Computed values

Formula & Space group & Case & Functional & Remark & Result \\
\hline
Cd$_{3}$Hg$_{2}$Te$_{5}$ & No. 160 & (11-20) biaxial strain, ε$_{∥}$ = +2%, ε$_{⊥}$ = 0 & r²SCAN & - & energy relative to the unstrained structure 7.192 meV per atom; mean in-plane stress σ$_{∥}$ (positive = tensile) 1.677 GPa \\
FeCs$_{2}$BrF$_{6}$ & No. 139 & -2.4% uniaxial strain parallel to [110] & MACE-MPA-0 (machine-learned potential) & - & energy relative to the unstrained structure 1.241 meV per atom; uniaxial tensile stress (negative in compression) -0.812 GPa \\
Cd$_{3}$SbBr$_{3}$ & No. 221 & (111) biaxial strain, ε$_{∥}$ = -3.6%, ε$_{⊥}$ = 0 & PET-MAD-S 1.6 (machine-learned potential) & - & energy relative to the unstrained structure 24.33 meV per atom; mean in-plane stress σ$_{∥}$ (positive = tensile) -4.181 GPa \\
cubic TiBaO$_{3}$ & No. 221 & biaxial ε$_{∥}$ = -2.4%, (001) plane & GGA-PBEsol & - & energy relative to the unstrained structure 17.48 meV per atom; mean in-plane stress σ$_{∥}$ (positive = tensile) -9.590 GPa \\
InPd$_{5}$Zr$_{4}$ & No. 123 & +2% strain along [110], no Poisson relaxation & MACE-MPA-0 (machine-learned potential) & - & energy relative to the unstrained structure 3.360 meV per atom; uniaxial tensile stress (negative in compression) 2.780 GPa \\
C12H4I4O2S4 & P-1 & -0.5% biaxial strain in the (100) plane & rVV10 & - & energy relative to the unstrained structure 0.140 meV per atom; mean in-plane stress σ$_{∥}$ (positive = tensile) -0.197 GPa \\
ZrHfBa$_{2}$F$_{12}$ & No. 21 & (100) biaxial strain, ε$_{∥}$ = +1.5%, ε$_{⊥}$ = 0 & CHGNet 0.3.0 (machine-learned potential) & - & energy relative to the unstrained structure 3.563 meV per atom; mean in-plane stress σ$_{∥}$ (positive = tensile) 2.394 GPa \\
SnBa$_{2}$GeO$_{6}$ & No. 123 & (001) biaxial strain, ε$_{∥}$ = +2.4%, ε$_{⊥}$ = 0 & MACE-MPA-0 (machine-learned potential) & - & energy relative to the unstrained structure 14.20 meV per atom; mean in-plane stress σ$_{∥}$ (positive = tensile) 6.476 GPa \\
Ir$_{3}$Ba$_{2}$O$_{8}$ & No. 12 & (001) biaxial strain, ε$_{∥}$ = +2.4%, ε$_{⊥}$ = 0 & MACE-MPA-0 (machine-learned potential) & - & energy relative to the unstrained structure 10.53 meV per atom; mean in-plane stress σ$_{∥}$ (positive = tensile) 4.305 GPa \\
SrAg4 & I4/mmm & +1.6% biaxial strain in the (100) plane & PET-MAD-S 1.6 (machine-learned potential) & - & energy relative to the unstrained structure 1.744 meV per atom; mean in-plane stress σ$_{∥}$ (positive = tensile) 0.729 GPa \\
tetragonal RhTi & - & biaxial ε$_{∥}$ = -2%, (001) plane & CHGNet 0.3.0 (machine-learned potential) & - & energy relative to the unstrained structure 2.665 meV per atom; mean in-plane stress σ$_{∥}$ (positive = tensile) -1.475 GPa \\
Ag$_{3}$PS$_{4}$ & No. 121 & biaxial ε$_{∥}$ = -1%, (001) plane & SCAN+rVV10 & - & energy relative to the unstrained structure 0.584 meV per atom; mean in-plane stress σ$_{∥}$ (positive = tensile) -0.395 GPa \\
Sb2Te3 & R-3c & +1% uniaxial strain along [1-100] & HSE & - & energy relative to the unstrained structure -4.547 meV per atom; uniaxial tensile stress (negative in compression) -0.294 GPa \\
GaMo$_{2}$C MAX phase & - & +2.25% shear deformation between [1-100] and [11-20] & PET-OMAD-S (machine-learned potential) & - & energy relative to the unstrained structure 1.443 meV per atom; τ$_{shear}$ 1.566 GPa \\
r-Al$_{2}$Ti & - & biaxial ε$_{∥}$ = -0.75%, (001) plane & EAM (force field) & - & energy relative to the unstrained structure 0.998 meV per atom; mean in-plane stress σ$_{∥}$ (positive = tensile) -1.315 GPa \\
PtHf$_{3}$Se$_{8}$ & No. 1 & biaxial ε$_{∥}$ = -2%, (001) plane & r2SCAN+D3(BJ) & - & energy relative to the unstrained structure 5.636 meV per atom; mean in-plane stress σ$_{∥}$ (positive = tensile) -1.837 GPa \\
In$_{2}$AuTi$_{3}$ & No. 123 & biaxial ε$_{∥}$ = -1.5%, (001) plane & GGA-PBEsol & doubtful & energy relative to the unstrained structure 4.430 meV per atom \\
YbKBr$_{3}$ & No. 221 & biaxial ε$_{∥}$ = -0.75%, (111) plane & GAM & 4f levels left out & energy relative to the unstrained structure 0.514 meV per atom; mean in-plane stress σ$_{∥}$ (positive = tensile) -0.213 GPa \\
Al$_{3}$InN$_{4}$ & No. 6 & biaxial ε$_{∥}$ = +3%, (001) plane & GGA-PBEsol & - & energy relative to the unstrained structure 21.53 meV per atom; mean in-plane stress σ$_{∥}$ (positive = tensile) 9.755 GPa \\
C$_{4}$F$_{6}$ & No. 166 & biaxial ε$_{∥}$ = +1%, (0001) plane & SevenNet-l3i5+D3(BJ) (machine-learned potential) & - & energy relative to the unstrained structure 0.209 meV per atom; mean in-plane stress σ$_{∥}$ (positive = tensile) 0.249 GPa \\
Ni$_{3}$Cu$_{3}$V$_{2}$ & No. 47 & +3.6% uniaxial strain parallel to [010] & PET-OMat-S (machine-learned potential) & doubtful: it relaxed to a cell whose proportions differ from the given one's by over 8% & energy relative to the unstrained structure 2.796 meV per atom; uniaxial tensile stress (negative in compression) 1.732 GPa \\
La4SnSe3 & I4/mmm & -2.25% uniaxial strain along [110] & PET-OMat-S (machine-learned potential) & - & energy relative to the unstrained structure 2.858 meV per atom; uniaxial tensile stress (negative in compression) -1.339 GPa \\
Pd$_{4}$MgO$_{8}$ & No. 166 & +3.6% shear deformation between [11-20] and [1-100] & r²SCAN & - & energy relative to the unstrained structure -19.57 meV per atom; τ$_{shear}$ -2.536 GPa \\
Zn$_{4}$Cd$_{2}$S$_{2}$TeSe$_{3}$ & No. 8 & +2% uniaxial strain parallel to [001] & Stillinger-Weber (force field) & - & energy relative to the unstrained structure 2.847 meV per atom; uniaxial tensile stress (negative in compression) 1.890 GPa \\